Computed values

rev-vdW-DF2 run on GaBS2 (space group P-6m2), neutral V_Ga, relative to the pure elements, supercell of 32 atoms finished: formation energy = 3.1 eV